C6H4Br2O2Te (Pc, No. 7), on the lattice of C6H4Br2O2Se by r²SCAN+D3(BJ) -> electron effective mass 1.73 m_0
FeO3Tl (R-3, No. 148), +0.75% shear strain between [1-100] and [11-20] by DFT (PBEsol) -> largest on-site spin moment 1.917 μB, E_strained − E_unstrained 0.114 meV atom⁻¹, shear stress τ 0.372 GPa
dry ice (carbon dioxide), +3% uniaxial strain along [110] by PET-OMat-S+D3(BJ) (machine-learned potential) -> E_strained − E_unstrained 0.306 meV atom⁻¹, uniaxial stress (tension positive) 0.221 GPa
Co6NiPt (P-6m2, No. 187) by DFT (PBEsol) (remark: without LO-TO splitting) -> maximum zone-center phonon frequency (no LO-TO splitting) 287 cm^-1
AlIrLiNb (P-42m, No. 111), +1.6% biaxial strain in the (100) plane by DFT (r2SCAN) -> DOS within ~0.4 eV of E_F 0.211 states/eV per atom, E_strained − E_unstrained 5.715 meV atom⁻¹, average of the two in-plane principal stresses (tension taken as positive) 3.828 GPa
AuCsTe3U (Cmcm, No. 63), +2.4% biaxial strain in the (010) plane by SevenNet-0 (machine-learned potential) -> E_strained − E_unstrained 4.484 meV atom⁻¹, average of the two in-plane principal stresses (tension taken as positive) 0.775 GPa
TiPtS2Se2 (P-3m1), on the lattice of TiSnS2Se2 by r²SCAN+rVV10 -> mean distance to the closest neighbouring atom 2.490 angstrom, mean distance d_avg of the 6 nearest atoms from the Pt site 2.500 angstrom
In2WBr6 (Fm-3m) by SCAN (remark: doubtful: it includes the strain energy of another functional's geometry) -> formation energy per atom -0.66 eV/atom
La2O6RuSr (R-3, No. 148) by HSE12 -> magnetic moment 0.20 μB/atom
zinc-blende HgSe (F-43m), +2.4% shear strain between [110] and [001] by DFT (PBEsol) -> E_strained − E_unstrained 1.115 meV atom⁻¹, shear stress τ 0.525 GPa
AgOY3 (P4/mbm, No. 127) by DFT (PBEsol) -> minimum optical phonon frequency ω_min at the Γ point (imaginary modes negative) 63.75 cm^-1
hexagonal Ni3Sn, -1% uniaxial strain along [0001] by DFT (PBEsol) (remark: doubtful: the average over energy may be far from the value at the Fermi level itself, and can even change the other way) -> DOS within ~0.2 eV of E_F 0.588 states/eV per atom
Nb3CoBi (P21/m) by hybrid DFT (HSE06) -> cell volume per atom 18.2 Å^3/atom
Cd2Fe3Ti (P4/mmm, No. 123), on the lattice of TiFe3Al2 by r²SCAN-L -> DOS within ~0.2 eV of E_F 0.598 states/eV per atom, spin polarization near the Fermi level -39.18 %, largest on-site spin moment 2.254 μB
Ge2O7Sr3 (I4/mmm, No. 139) by SevenNet-0 (machine-learned potential) -> cell volume per atom 12.7 Å^3/atom
C2H4N2O2 (P21/c, No. 14), at 3 GPa by HSE06+D3 -> electron effective mass 1.11 m_0
CuPS3 (P42/mnm, No. 136), at 1 GPa by DFT (PBEsol) -> cell volume per atom 19.7 Å^3/atom
Nb3O8Ti (Pmmm, No. 47) by DFT (PBEsol) -> DOS within ~0.4 eV of E_F 0.508 states/eV per atom
Au5Cr3 (Cmmm, No. 65), at 4 GPa by hybrid DFT (HSE06) (remark: not the ground state) -> cell volume per atom 16.8 Å^3/atom
Al6CoNi (P-6m2, No. 187) by DFT (r2SCAN) -> computed band gap E_g 0.00 eV
In6SrZn4 (P-6m2, No. 187) by MACE-MPA-0 (machine-learned potential) -> minimum optical phonon frequency ω_min at the Γ point (imaginary modes negative) 30.03 cm^-1
SrO2 (strontium peroxide) (I4/mmm, No. 139), at 6 GPa by MVS -> electron effective mass 0.58 m_0
CoCs2FSSe (Cm, No. 8), +2% uniaxial strain along [11-20] by hybrid DFT (HSE06) -> cell length a 6.566 angstrom, cell length b 3.744 angstrom, c lattice constant 11.48 angstrom, calculated density 5.354 g/cm³, mean distance to the closest neighbouring atom 2.661 angstrom, d_min(Co–first shell) 2.396 angstrom
GaNiRhZn (F-43m, No. 216), +1.2% biaxial strain in the (110) plane by hybrid DFT (HSE06) -> cell volume per atom 12.9 Å^3/atom